Calculated properties

r2SCAN+U shifted to the HSE06 gap predicts that NaNi2(SeO4)2(OH)·H2O [Cm, #8] has a long-wavelength limit of the optical refractive index n∞ of 1.76, an optical permittivity ε_opt of 3.09, a n at 589 nm of 1.78, a double refraction at long wavelengths of 0.047, a birefringence (λ = 589 nm) of 0.049 and an Abbe value of 46.

r2SCAN shifted to the HSE06 gap gives Cs2LiRh3F12 [R-3m, #166] a long-wavelength limit of the optical refractive index n∞ of 1.71, an optical permittivity ε_opt of 2.91, a n at 589 nm of 1.75, a double refraction at long wavelengths of 0.049, a birefringence (λ = 589 nm) of 0.082 and an Abbe value of 19.

r2SCAN shifted to the HSE06 gap predicts that RbNaMgP2O7 [Pna2_1, #33] has a long-wavelength limit of the optical refractive index n∞ of 1.50, an optical permittivity ε_opt of 2.26, a n at 589 nm of 1.51, a double refraction at long wavelengths of 0.007, a birefringence (λ = 589 nm) of 0.007 and an Abbe value of 81.

r2SCAN shifted to the HSE06 gap predicts that PbSO4 [Pnma] has a long-wavelength limit of the optical refractive index n∞ of 1.82, an optical permittivity ε_opt of 3.33, a n at 589 nm of 1.85, a double refraction at long wavelengths of 0.007, a birefringence (λ = 589 nm) of 0.007 and an Abbe value of 42. In the lab, PbSO4 (Pnma) shows a refractive index of 1.88 (anglesite, at 589 nm, birefringent) and a size of the birefringence of 0.017 (anglesite, single crystal, at 589 nm).

r2SCAN+rVV10 shifted to the HSE06 gap predicts that AgBi5Te8 [F-43m] has a long-wavelength limit of the optical refractive index n∞ of 3.92, an optical permittivity ε_opt of 15.4, a n at 589 nm of 5.00, a direct absorption onset at α = 1 μm⁻¹ of 1.41 eV, a theoretical onset energy in excess of the band gap Eg of 0.26 eV and a direct absorption onset at α = 10 μm⁻¹ of 1.53 eV.

r2SCAN+rVV10 shifted to the HSE06 gap predicts that Na3PrCl6 [R3, #146] has a long-wavelength limit of the optical refractive index n∞ of 1.65, an optical permittivity ε_opt of 2.73, a n at 589 nm of 1.67, a double refraction at long wavelengths of 0.007, a birefringence (λ = 589 nm) of 0.008 and an Abbe value of 41.

r2SCAN+U shifted to the HSE06 gap predicts that NiV(BO3)2 [P-1, #2] has a long-wavelength limit of the optical refractive index n∞ of 2.11, an optical permittivity ε_opt of 4.43, a n at 589 nm of 2.20, a double refraction at long wavelengths of 0.105, a birefringence (λ = 589 nm) of 0.112 and an Abbe value of 13.

r2SCAN shifted to the HSE06 gap predicts that Ba2Sr2La2Cu6O13 [Fmm2] has a long-wavelength limit of the optical refractive index n∞ of 2.43, an optical permittivity ε_opt of 5.91, a n at 589 nm of 2.78, a double refraction at long wavelengths of 0.571, a birefringence (λ = 589 nm) of 0.929 and a direct absorption onset at α = 1 μm⁻¹ of 2.45 eV.

r2SCAN+rVV10 shifted to the HSE06 gap predicts that MgHgSeS [R3m, #160] has a long-wavelength limit of the optical refractive index n∞ of 2.51, an optical permittivity ε_opt of 6.31, a n at 589 nm of 2.68, a double refraction at long wavelengths of 0.083, a birefringence (λ = 589 nm) of 0.069 and a direct absorption onset at α = 1 μm⁻¹ of 1.26 eV.

r2SCAN+rVV10 shifted to the HSE06 gap gives diarsenic triselenide [Pnma, #62] a long-wavelength limit of the optical refractive index n∞ of 3.86, an optical permittivity ε_opt of 14.9, a n at 589 nm of 4.91, a double refraction at long wavelengths of 0.920, a birefringence (λ = 589 nm) of 1.839 and a direct absorption onset at α = 1 μm⁻¹ of 1.39 eV. Measurements on As2Se3 (amorphous) find a refractive index of 2.9 (at 1060 nm, 298 K). Measurements on As2Se3 (phase not stated) find an electronic permittivity of 8.8 (along c, 300 K).

r2SCAN+rVV10 shifted to the HSE06 gap predicts that K2LiScBr6 [Fm-3m, #225] has a long-wavelength limit of the optical refractive index n∞ of 1.82, an optical permittivity ε_opt of 3.31, a n at 589 nm of 1.87, an Abbe value of 24, a direct absorption onset at α = 1 μm⁻¹ of 4.44 eV and a theoretical onset energy in excess of the band gap Eg of 0.11 eV.

r2SCAN shifted to the HSE06 gap predicts that Ba3CuTi2O8 [C2/m, #12] has a long-wavelength limit of the optical refractive index n∞ of 1.88, an optical permittivity ε_opt of 3.55, a n at 589 nm of 1.91, a double refraction at long wavelengths of 0.074, a birefringence (λ = 589 nm) of 0.077 and an Abbe value of 48.

r2SCAN+rVV10 shifted to the HSE06 gap gives PbBi6S10 [R-3m, #166] a long-wavelength limit of the optical refractive index n∞ of 3.55, an optical permittivity ε_opt of 12.6, a n at 589 nm of 4.55, a double refraction at long wavelengths of 0.192, a birefringence (λ = 589 nm) of 0.120 and a direct absorption onset at α = 1 μm⁻¹ of 1.83 eV.

r2SCAN+U shifted to the HSE06 gap predicts that LiTl2Cr3F12 [C2, #5] has a long-wavelength limit of the optical refractive index n∞ of 1.61, an optical permittivity ε_opt of 2.58, a n at 589 nm of 1.62, a double refraction at long wavelengths of 0.039, a birefringence (λ = 589 nm) of 0.040 and an Abbe value of 48.

r2SCAN+rVV10 shifted to the HSE06 gap predicts that K3PaV2Se6 [C2/m, #12] has a long-wavelength limit of the optical refractive index n∞ of 2.42, an optical permittivity ε_opt of 5.87, a n at 589 nm of 2.70, a double refraction at long wavelengths of 0.280, a birefringence (λ = 589 nm) of 0.515 and a direct absorption onset at α = 1 μm⁻¹ of 2.27 eV.

r2SCAN+U shifted to the HSE06 gap gives Ni2ScAsO6 [R3, #146] a long-wavelength limit of the optical refractive index n∞ of 2.03, an optical permittivity ε_opt of 4.10, a n at 589 nm of 2.07, a double refraction at long wavelengths of 0.015, a birefringence (λ = 589 nm) of 0.016 and an Abbe value of 36.

r2SCAN shifted to the HSE06 gap gives Ba4MgPu3O12 [C2/m] a long-wavelength limit of the optical refractive index n∞ of 2.13, an optical permittivity ε_opt of 4.55, a n at 589 nm of 2.30, a double refraction at long wavelengths of 0.146, a birefringence (λ = 589 nm) of 0.321 and a direct absorption onset at α = 1 μm⁻¹ of 2.31 eV.

r2SCAN shifted to the HSE06 gap+SOC gives NaTl5I6 [C2/m] a long-wavelength limit of the optical refractive index n∞ of 2.38, an optical permittivity ε_opt of 5.68, a n at 589 nm of 2.62, a double refraction at long wavelengths of 0.020, a birefringence (λ = 589 nm) of 0.031 and a direct absorption onset at α = 1 μm⁻¹ of 2.61 eV.

r2SCAN shifted to the HSE06 gap+SOC gives Cs2U3O8(TeO3)2 [P-1, #2] a long-wavelength limit of the optical refractive index n∞ of 1.83, an optical permittivity ε_opt of 3.36, a n at 589 nm of 1.87, a double refraction at long wavelengths of 0.088, a birefringence (λ = 589 nm) of 0.098 and an Abbe value of 27.

r2SCAN shifted to the HSE06 gap predicts that Li3Ca2PaSe6 [C2/m, #12] has a long-wavelength limit of the optical refractive index n∞ of 2.36, an optical permittivity ε_opt of 5.57, a n at 589 nm of 2.52, a double refraction at long wavelengths of 0.025, a birefringence (λ = 589 nm) of 0.024 and an Abbe value of 9.9.

r2SCAN shifted to the HSE06 gap predicts that Li4CaBi2 [R-3m, #166] has a long-wavelength limit of the optical refractive index n∞ of 3.16, an optical permittivity ε_opt of 9.98, a n at 589 nm of 4.33, a double refraction at long wavelengths of 0.064, a birefringence (λ = 589 nm) of 0.268 and a direct absorption onset at α = 1 μm⁻¹ of 1.58 eV.

r2SCAN+rVV10 shifted to the HSE06 gap predicts that YAuS2 [R-3m, #166] has a long-wavelength limit of the optical refractive index n∞ of 2.35, an optical permittivity ε_opt of 5.53, a n at 589 nm of 2.48, a double refraction at long wavelengths of 0.306, a birefringence (λ = 589 nm) of 0.345 and an Abbe value of 13.

r2SCAN shifted to the HSE06 gap+SOC predicts that Rb3Th2NpN6 [C2/m, #12] has a long-wavelength limit of the optical refractive index n∞ of 2.43, an optical permittivity ε_opt of 5.93, a n at 589 nm of 2.70, a double refraction at long wavelengths of 0.407, a birefringence (λ = 589 nm) of 0.583 and a direct absorption onset at α = 1 μm⁻¹ of 1.97 eV.

r2SCAN shifted to the HSE06 gap predicts that Au7P10I [P-31m, #162] has a long-wavelength limit of the optical refractive index n∞ of 3.62, an optical permittivity ε_opt of 13.1, a n at 589 nm of 4.34, a double refraction at long wavelengths of 0.404, a birefringence (λ = 589 nm) of 0.807 and a direct absorption onset at α = 1 μm⁻¹ of 1.17 eV.

r2SCAN shifted to the HSE06 gap gives Ca2ScVO6 [P2_1/c, #14] a long-wavelength limit of the optical refractive index n∞ of 2.32, an optical permittivity ε_opt of 5.39, a n at 589 nm of 2.48, a double refraction at long wavelengths of 0.019, a birefringence (λ = 589 nm) of 0.029 and an Abbe value of 9.4.

r2SCAN shifted to the HSE06 gap gives Rb3CmV2O8 [P-3m1] a long-wavelength limit of the optical refractive index n∞ of 1.84, an optical permittivity ε_opt of 3.37, a n at 589 nm of 1.87, a double refraction at long wavelengths of 0.039, a birefringence (λ = 589 nm) of 0.039 and an Abbe value of 30.

r2SCAN+rVV10 shifted to the HSE06 gap gives zinc phosphorus triselenide [C2/m, #12] a long-wavelength limit of the optical refractive index n∞ of 2.77, an optical permittivity ε_opt of 7.66, a n at 589 nm of 3.01, a double refraction at long wavelengths of 0.487, a birefringence (λ = 589 nm) of 0.641 and a direct absorption onset at α = 1 μm⁻¹ of 2.77 eV.

r2SCAN shifted to the HSE06 gap gives Rb2Ni2PdS4 [Fmmm, #69] a long-wavelength limit of the optical refractive index n∞ of 2.43, an optical permittivity ε_opt of 5.90, a n at 589 nm of 2.71, a double refraction at long wavelengths of 0.183, a birefringence (λ = 589 nm) of 0.177 and a direct absorption onset at α = 1 μm⁻¹ of 2.45 eV.

r2SCAN+U+rVV10 shifted to the HSE06 gap predicts that NaMnI3 [P21/m] has a long-wavelength limit of the optical refractive index n∞ of 2.04, an optical permittivity ε_opt of 4.17, a n at 589 nm of 2.12, a double refraction at long wavelengths of 0.045, a birefringence (λ = 589 nm) of 0.054 and an Abbe value of 20.

r2SCAN+rVV10 shifted to the HSE06 gap gives Rb2TiSe3 [P-1, #2] a long-wavelength limit of the optical refractive index n∞ of 2.13, an optical permittivity ε_opt of 4.53, a n at 589 nm of 2.36, a double refraction at long wavelengths of 0.226, a birefringence (λ = 589 nm) of 0.278 and a direct absorption onset at α = 1 μm⁻¹ of 2.24 eV.

r2SCAN+rVV10 shifted to the HSE06 gap predicts that C12H8MnN2Se3Sn [P-1, #2] has a long-wavelength limit of the optical refractive index n∞ of 2.05, an optical permittivity ε_opt of 4.22, a n at 589 nm of 2.19, a double refraction at long wavelengths of 0.350, a birefringence (λ = 589 nm) of 0.439 and a direct absorption onset at α = 1 μm⁻¹ of 2.34 eV.

r2SCAN+U shifted to the HSE06 gap gives KUSiO5 [C2/c] a long-wavelength limit of the optical refractive index n∞ of 1.81, an optical permittivity ε_opt of 3.29, a n at 589 nm of 1.85, a double refraction at long wavelengths of 0.091, a birefringence (λ = 589 nm) of 0.097 and an Abbe value of 33.